Calculated properties

- a-InGaZnO (In:Ga:Zn = 1:4:1), O atom (bonded to 1 In and 3 Ga; to 1 In and 2 Ga without the defect; 2.36 Å from the defect) at an O vacancy (charge +2; the missing O was bonded to 3 In and 1 Ga; nearest metals In at 2.4 Å, In at 2.5 Å, In at 2.5 Å, Ga at 2.5 Å and Ga at 3.2 Å): r²SCAN (remark: not checked against measurements; a learned potential made the glass; includes a lasting rearrangement of the glass; without the cell's charged background, about 0.2 eV higher per unit of positive charge; with the core hole its sign may differ) initial-state chemical shift of the O 1s binding energy from its mean in the defect-free film 0.17 eV, initial-state O 1s core-level binding energy shift relative to the same atom in the defect-free structure 0.46 eV